DFT results

## Mo((CH3)3CN)Cl2 adsorbed on Mo(110)
RPBE//rev-vdW-DF2 results
remark: the same calculation in rev-vdW-DF2 missed its lab check; a bond is so stretched that an adsorbate may be little more than its pieces; some starts fell apart, so it may be short-lived
reaction energy of formation from solid molybdenum and the gases CH4, NH3, HCl and H2: 1.49 eV

## V_O near the a-Al2O3/a-SiO2 interface, layer: amorphous SiO2, distance from interface 1: 3.1 Å, bonded atoms: 2 Si, Fermi level: VBM of a-Al2O3, reference: O2 molecules
HISS results
remark: one site in one model; includes a wider rearrangement of the stack; not checked against measurements
formation energy (q = +2): 0.39 eV
formation energy (q = +1): 3.61 eV

## chlorine-on-oxygen substitutional defect in amorphous indium-gallium-zinc oxide (In:Ga:Zn molar ratio of 2:1:2), O site with Zn–O = 1.98 Å and In–O = 2.08, 2.09 Å before defect formation, EF = E_CBM, chemical potentials from ½Cl2 and ½O2
r2SCAN results
remark: a learned potential made the glass; not checked against measurements; one site in one model
defect formation energy, q = +1: 0.95 eV

## H interstitial near the amorphous Al2O3/amorphous InGa3Zn2O8 interface, 2.6 Å from interface 1 in a-Al2O3, bonded to 1 O for q = +1 and to 1 Al for q = -1, EF at the VBM of a-InGa3Zn2O8, relative to H2 molecules
HISS results
remark: one site in one model; not checked against measurements
formation energy (q = +1): -3.85 eV
formation energy (q = 0): 2.53 eV
formation energy (q = -1): 5.38 eV

## V_O near the a-Al2O3/a-InGaZnO4 interface, layer: amorphous Al2O3, distance from interface 1: 3.2 Å, bonded atoms: 4 Al, Fermi level: VBM of a-InGaZnO4, reference: O2 molecules
HISS results
remark: one site in one model; the defect moves or rebonds away from this site; a lower structure may be missing; not checked against measurements
formation energy (q = +2): -1.93 eV

## V_O near an interface of HfO2/SiO2/Si(110), 1.5 Å into the amorphous HfO2 from interface 2, the first interface of SiO2 with HfO2, at a site bonded to 3 Hf, Fermi level at the VBM of Si, against O2 molecules
HSE06 results
remark: one site in one model; not checked against measurements
formation energy (q = +1): 5.11 eV
formation energy (q = 0): 5.91 eV

## CCHCCHC* on Ru(10-11)
optB88-vdW//rev-vdW-DF2 results
remark: the same calculation in rev-vdW-DF2 missed its lab check
formation energy with CH4(g) and H2(g) as reference states: 4.84 eV

## F on O's site in amorphous In-Ga-Zn oxide (In:Ga:Zn = 1:1:4), mean over sites, Fermi level at the conduction band minimum, against ½F2 and ½O2
r2SCAN results
remark: a learned potential made the glass; not checked against measurements
defect formation energy, q = +1: -1.02 eV